Compound  Space group  Theory  g(E<sub>F</sub>) [per eV per atom]
BaSrB<sub>12</sub>  Fm-3m  r²SCAN  0.009
ScMnRu  Imma  r²SCAN  0.71
Ca<sub>2</sub>Zn<sub>5</sub>Ge<sub>3</sub>  Ibam  r²SCAN  0.16
LiIrAl<sub>2</sub>  Fm-3m  r²SCAN  0.37